* monoclinic Cu2CdSiS2Se2 [C2]: mTASK electron effective mass 0.22 electron masses
* monoclinic Zr2I4BrCl [Pm], at 3 GPa: r2SCAN+D3(BJ) volume 31.4 Å³ per atom
* rhombohedral Mg3Zn4Se7 [R3m]: HSE12 volume 24.4 Å³ per atom
* monoclinic AuTlI4 [C2/m], at 2 GPa: DFT-HSE06 volume 37.2 Å³ per atom
* rhombohedral Pr2PdZnO6 [R-3]: MACE-MPA-0 (machine-learned potential) (remark: without LO-TO splitting) highest zone-center phonon 573 cm⁻¹
* triclinic K2SrZn2Se3S [P-1]: DFT-PBEsol (remark: doubtful: it relaxed to a cell whose proportions differ from the given one's by over 8%) volume 26.8 Å³ per atom
* trigonal Cd2SnSe3 [P-3m1]: optPBE-vdW formation energy -0.50 eV per atom
* Ca3MgO [Pm-3m]: DFT (LDA) volume 22.6 Å³ per atom
* C4H5N3O2 [P1], -1% uniaxial strain along [010]: r2SCAN+D3(BJ) hole mass (harmonic mean over directions) 1.702 m_e, energy relative to the unstrained cell 0.109 meV/atom, uniaxial stress, positive in tension -0.394 GPa
* trigonal UBi2O6 [P-3m1]: DFT-r2SCAN lowest optical phonon at the zone centre (negative if imaginary) 52.40 cm⁻¹, mean electronic relative permittivity 7.255, long-wavelength refractive index (mean over directions) 2.693
* Ta5Nb3N6 [C2/m]: PBEsol+DMFT largest lasting moment of a d shell in the paramagnet 0.082 μB, largest instantaneous moment of a d shell 1.632 μB, mass enhancement of the quasiparticles 1.032
* orthorhombic VFeCoAg [Pmmm]: DFT-r2SCAN (remark: doubtful: it relaxed to a cell whose proportions differ from the given one's by over 8%) Poisson's ratio (Hill average) 0.278, longitudinal speed of sound in a polycrystal 4.792 km/s, transverse speed of sound in a polycrystal 2.659 km/s, elastic Debye temperature 369.3 K
* monoclinic SbAs3S4Te2 [Cm]: DFT-r2SCAN (remark: doubtful) electron effective mass 0.78 electron masses
* orthorhombic La3Pd4Cu4 [Immm], +1.5% uniaxial strain along [100], other dimensions held: DFT-r2SCAN mean distance to the nearest neighbour 2.710 Å, shortest distance from La to its first shell of neighbours 3.031 Å, longest distance from La to its first shell of neighbours 3.212 Å
* ZnAl2O4 [I41/amd], on the lattice of ZnV2O4: DFT-r2SCAN onset of strong absorption (10 per μm) 5.148 eV, reflectance at 589 nm 8.335 %, refractive index at 589 nm 1.812, extinction coefficient at 589 nm 0.000, refractive index at 193 nm 1.997, extinction coefficient at 193 nm 0.260; vs experimental value: unstrained ZnAl2O4 (Fd-3m): refractive index 1.78 (single crystal, at 589 nm, 298 K)
* tetragonal CaFeIrGe2 [I-4m2], +0.75% biaxial strain in the (100) plane: HISS theoretical band gap 0.00 eV
* CTe2 [Cmce], at 2 GPa: HISS density of states within about 0.2 eV of the Fermi level 0.027 states/eV per atom
* monoclinic lanthanum disilicate (La2Si2O7) [P21]: DFT-PBEsol theoretical band gap 3.63 eV
* ScInTa2O8 [P2]: DFT (LDA) theoretical smallest direct gap 3.632 eV
* cubic magnesium iron hydride (Mg2FeH6) [Fm-3m]: DFT (LDA) formation energy -0.50 eV per atom; vs experimental value: formation enthalpy -232.2 kJ/mol
* orthorhombic Fe2PdAl2B2 [Cmmm]: PET-OMat-S (machine-learned potential) volume 10.6 Å³ per atom
* V6CuTeSe [P-6], on the lattice of Ti6CuTeSe: DFT-r2SCAN mean distance to the nearest neighbour 2.556 Å, mean distance from the V site to its first shell of neighbours 2.890 Å
* HgB2GeO6 [R-3], -2.25% biaxial strain in the (11-20) plane: DFT-r2SCAN theoretical band gap 2.82 eV
* tetragonal CsNa2VO4 [I-42m]: DFT-HSE06 formation energy -2.23 eV per atom